{"formula": "MnPd₆As", "sg": "P4/mmm, #123", "xc": "r2SCAN", "mean Bader effective charge QB of Mn [e]": 0.97, "mean Bader effective charge QB of Pd [e]": -0.19, "mean Bader effective charge QB of As [e]": 0.19}